Computed values

formula; symmetry; system; functional; remark; integrated spin density summed over all Ni sites [electrons]; integrated spin density summed over all O sites [electrons]; integrated spin density summed over all Sr sites [electrons]; integrated spin density summed over all Ti sites [electrons]
tetragonal SrTiO₃; #140; Ni(Ti) defect, spin-1/2 center with charge -1 and roughly C1 symmetry; PBEsol on HSE06 geometries; some of the distortion may be the host's own; 0.75; 0.20; 0.00; 0.05